Computed values

optB88-vdW//r2SCAN+rVV10 run on CoSi2(111) terminating in a Si-Co-Si sandwich layer, without adsorbates, reaction [C6H5N]H* + Hf(NMe2)4 → [C6H5N]Hf(NMe2)3* + HNMe2 (Hf(NMe2)4 = tetrakis(dimethylamido)hafnium) at a full inhibitor layer of aniline (bound by aniline → C6H6N* + H*; 3.6 per nm²), less one molecule per cell,, supercell area of 1.10 nm² (remark: not checked against measurements; an unconfirmed saddle; the true top may be higher) finished: transition-state energy (relative to the separated reactants) = -0.45 eV, activation barrier (from the adsorbed state) = 0.76 eV
rev-vdW-DF2//r2SCAN+rVV10 run on amorphous Al2O3 surface bearing 7.2 OH groups per nm², reaction O-H* + SiCl4 → O-SiCl3* + HCl, supercell area of 1.11 nm² (remark: r2SCAN+rVV10 missed its lab check on barriers; a lower path may exist; an adduct forms first, over the path's highest saddle; one patch of a glass that a learned potential made; other bonds change too; the slab has a lower form) finished: transition-state energy (relative to the separated reactants, after an earlier step) = -0.52 eV